## In4 S4 Se1 Te1 (space group Imm2)
DFT (LDA) results
volume: 29 Å³/atom

## Hf1 S4 Se2 Zr2 (space group P-3m1)
BEEF-vdW results
volume: 26 Å³/atom